crystal	space group	system	method	second-best-axis μ<sub>n</sub> at room temperature computed with AMSET [cm²/Vs]	POP share of the total electron scattering rate at room temperature (pure crystal) [%]	Fröhlich scattering rate for electrons in the pristine material at room temperature [per ps]	AMSET carrier mobility at an n-type doping level of 10¹⁹ cm⁻³ and T = 300 K [cm²/Vs]	n-type electrical conductivity from AMSET at a carrier density of 10¹⁹ cm⁻³ and T = 300 K [S/cm]	(S²σ)_max along the best-performing axis (n-type, T = 300 K, AMSET) [μW/(cm K²)]
Sn1 Sr2	Pnma	temperature: 300, carriers: electrons, doping: 19	DFT-r2SCAN	63	99	47.1	255	408	25.4